V_O + 2 H near the a-Al2O3/a-InGaZn4O7 interface, 5.2 Å into the a-Al2O3 from interface 1 by DFT (r2SCAN) (remark: one site in one model; one charge is only metastable; the passivant doesn't stay bonded at the defect; includes a wider rearrangement of the stack; an unsure charge correction; the same calculation in HSE06 missed its lab check) => (+4/+2) charge transition level above the a-InGaZn4O7 VBM 1.51 eV
bare Mo(110), ordered monolayer of the alcohol C18H38O (R-OH → RO* + ½ H2, R = octadecyl), 4.09 molecules per nm², 2 per cell by optB88-vdW on rev-vdW-DF2 geometries (remark: not checked against measurements; noisy by about 0.05 eV) => work function of the unfunctionalized surface 4.85 eV
formation of MoO2Cl2* and NH2* from MoO2(NH2)Cl2* on the Mo/N-terminated (001) facet of β-phase Mo2N by harmonic transition-state theory on rev-vdW-DF2 (remark: this method missed its lab check on barriers) => log10 of the rate constant of the forward reaction in s⁻¹ at 200 °C 7.6, log10 of the rate constant of the forward reaction in s⁻¹ at 300 °C 8.6, log10 of the rate constant of the forward reaction in s⁻¹ at 400 °C 9.2, common logarithm of the rate constant of the back reaction in s⁻¹ per site, at 300 °C and unit coverages 2.5
isolated system of one neutral lithium atom and one neutral beryllium atom, state: lowest found, energy reference: free atoms by scalar-relativistic ωB97M-V (remark: not checked against measurements) => V(r = 0.05 Å) 2666.9 eV, V(r = 0.07 Å) 1733.5 eV, V(r = 0.1 Å) 1069.2 eV, V(r = 0.125 Å) 778.3 eV, V(r = 0.15 Å) 595.2 eV, V(r = 0.2 Å) 381.2 eV
dissociation of adsorbed AlBr into adsorbed Al and Br on W(110) by rev-vdW-DF2 (remark: this method puts whole depositions too far uphill) => reaction energy E_rxn, non-interacting separate adsorbates -0.35 eV
H-covered Ru(0001) at a coverage of 7.9 H atoms/nm², starting from the clean surface, reaction 1/2 H2(g) → H(surface), cell area 0.76 nm² by r2SCAN+rVV10 (remark: this method missed its lab check) => mean reaction energy between zero coverage and this coverage -0.69 eV, mean energy change of the reaction on going from 5.3 nm⁻² to this coverage -0.66 eV
substitutional Cl at a site 1.9 Å below the Pd(100) surface by BEEF-vdW on rescaled rev-vdW-DF2 geometries (remark: the same calculation in rev-vdW-DF2 missed its lab check on pure metals; metastable, as the impurity lies over 1 eV lower away from the site) => E_f(Cl_Pd) vs. HCl(g) − 0.5 H2(g) and solid Pd 2.08 eV, ΔE_seg (this site minus the equivalent site at 3.9 Å depth) 0.08 eV
amorphous In-Ga-Zn oxide (In:Ga:Zn = 1:1:2), O atom (neighbours Zn at 1.87 Å (which has 4 O), Zn at 1.92 Å (4 O), In at 2.12 Å (5 O); 3.22 Å from the defect) at an O vacancy (charge +2; the missing O was bonded to 1 In, 1 Ga and 2 Zn; nearest metals Zn at 2.4 Å, Zn at 2.4 Å, Ga at 2.6 Å, Zn at 3.3 Å and Ga at 3.4 Å), 1 eV broadening, energy scale calibrated to ZnO's measured peak by LAK with a full core hole on r2SCAN geometries (remark: not checked against measurements; a learned potential made the glass; includes a lasting rearrangement of the glass) => cross section at the 1st of 2 maxima in the O K-edge NEXAFS spectrum 0.82 Mb, cross section at the 2nd of 2 maxima in the O K-edge NEXAFS 0.64 Mb